Computed values

We ran PBEsol+D3 on the (0 0 1) α-NaSbS2 surface (film thickness 8.5 Å) (remark: doubtful: it includes the strain energy of another functional's geometry) and found that its surface energy γ is 0.4 J m-2. We ran DFT (PBEsol) on the point defect Pt_Ru in RuSn2 (space group I4/mcm, #140) (1 out of 8) and found that its electronic density of states near the Fermi level (within about 0.4 eV) is 0.588 states/eV per atom.